| Compound | Space group | Functional | Result |
|---|---|---|---|
| La8In2Bi | C2/m | DFT-r2SCAN | mean Bader charge (La) 0.60 e; mean Bader charge (In) -1.57 e; mean Bader charge (Bi) -1.62 e |
| BaCu2In intermetallic | R-3m | DFT-r2SCAN | mean Bader charge (Ba) 1.20 e; mean Bader charge (Cu) -0.45 e; mean Bader charge (In) -0.31 e |
| La3Au9In2 intermetallic | Immm | DFT-r2SCAN | mean Bader charge (La) 1.71 e; mean Bader charge (Au) -0.69 e; mean Bader charge (In) 0.55 e |
| Ni15Al4Sb | P4/mmm | DFT-r2SCAN | mean Bader charge (Ni) -0.57 e; mean Bader charge (Al) 2.03 e; mean Bader charge (Sb) 0.37 e |
| scandium hafnium titanium nitride ScHf2Ti3N6 | C2/m | DFT-r2SCAN | mean Bader charge (Sc) 1.75 e; mean Bader charge (Hf) 2.14 e; mean Bader charge (Ti) 1.81 e; mean Bader charge (N) -1.91 e |
| Th8In intermetallic | I4/mmm | DFT-r2SCAN | mean Bader charge (Th) 0.13 e; mean Bader charge (In) -1.05 e |
| Rb2Cu4Cm4S9 | C2/m | DFT-r2SCAN | mean Bader charge (Rb) 0.82 e; mean Bader charge (Cu) 0.46 e; mean Bader charge (Cm) 1.81 e; mean Bader charge (S) -1.19 e |
| V2W3Mo3 | Immm | DFT-r2SCAN | mean Bader charge (V) 0.62 e; mean Bader charge (W) -0.29 e; mean Bader charge (Mo) -0.12 e |
| C4H6O2N2 | P21/c | r2SCAN+rVV10 | mean Bader charge (C) 0.94 e; mean Bader charge (H) 0.24 e; mean Bader charge (O) -1.26 e; mean Bader charge (N) -1.34 e |
| Nb2RuIr5 intermetallic | Pbam | DFT-r2SCAN | mean Bader charge (Nb) 1.62 e; mean Bader charge (Ru) -0.15 e; mean Bader charge (Ir) -0.62 e |
| cesium beryllium uranium nitride CsBeUN3 | P21/m | DFT-r2SCAN | mean Bader charge (Cs) 0.80 e; mean Bader charge (Be) 1.71 e; mean Bader charge (U) 2.52 e; mean Bader charge (N) -1.68 e |
| AsSc2Se | P4/mmm | DFT-r2SCAN | mean Bader charge (Sc) 1.64 e; mean Bader charge (As) -1.79 e; mean Bader charge (Se) -1.49 e |